beta-silicon nitride (space group P6_3/m), P_Si-O_N complex, charge -1, spin 1/2, on the N site with 3 Si at a mean 1.73 Å, about C1 symmetry, nucleus: N with 2 Si at 1.64 to 1.65 Å, 2.45 Å from the atom with the most spin
functional: DFT-HSE06
remark: this charge is never the stable one
smallest-magnitude principal value of the ¹⁴N hyperfine tensor: 30.9 MHz
intermediate-magnitude principal value of the ¹⁴N hyperfine tensor: 30.9 MHz
principal ¹⁴N hyperfine coupling constant of largest magnitude: 44.5 MHz
core spin-polarisation contribution to the ¹⁴N Fermi contact term: -3.85 MHz